DFT results

tetragonal Pb2ZrTiO6(110) [perovskite (100)] deposited on trigonal CaMg2Bi2(0001) by r²SCAN+rVV10 => work of separation 1.31 J/m², shortest distance across 2.03 Å, interface dipole -0.866 eV